Computed values

Formula & Symmetry & Case & Functional & Remark & Result \\
\hline
B27 TiSi & - & +2.4% [001]/[100] shear strain & PET-OMat-S (machine-learned potential) & - & energy relative to the unstrained cell 2.675 meV/atom; shear stress 2.378 GPa \\
Ti2InN & P63/mmc & +3% biaxial strain in the (0001) plane, other dimensions held & PET-OMAD-S (machine-learned potential) & - & energy relative to the unstrained cell 22.14 meV/atom; mean in-plane stress, positive in tension 7.870 GPa \\
orthorhombic Ni$_{4}$PdCoPt$_{2}$Si$_{4}$ & Amm2 & (001) plane strained biaxially by -1% & PET-OMat-S (machine-learned potential) & - & energy relative to the unstrained cell 2.298 meV/atom; mean in-plane stress, positive in tension -2.980 GPa \\
cubic Co$_{4}$YNaO$_{8}$ & F$\bar{4}$3m & (001) plane strained biaxially by -3% & DFT (PBEsol) & - & energy relative to the unstrained cell 5.145 meV/atom; mean in-plane stress, positive in tension -2.596 GPa \\
dolomite MgCaC$_{2}$O$_{6}$ & R$\bar{3}$ & uniaxial strain ε = +1.6% along [11$\bar{2}$0] & r2SCAN meta-GGA & - & energy relative to the unstrained cell 1.245 meV/atom; uniaxial stress, positive in tension 2.343 GPa \\
Ge2STe & R3m & -1.5% biaxial strain in the (0001) plane & MACE-MPA-0 (machine-learned potential) & doubtful: it relaxed to a cell whose proportions differ from the given one's by over 8% & energy relative to the unstrained cell 1.696 meV/atom; mean in-plane stress, positive in tension -0.716 GPa \\
orthorhombic Co$_{2}$USi$_{2}$ & Fmmm & (001) plane strained biaxially by +2% & r2SCAN meta-GGA & doubtful & energy relative to the unstrained cell 10.34 meV/atom; mean in-plane stress, positive in tension 5.414 GPa \\
hexagonal CuCo$_{3}$ & P$\bar{6}$m2 & (0001) plane strained biaxially by +1.6% & PET-OMat-S (machine-learned potential) & - & energy relative to the unstrained cell 6.184 meV/atom; mean in-plane stress, positive in tension 5.376 GPa \\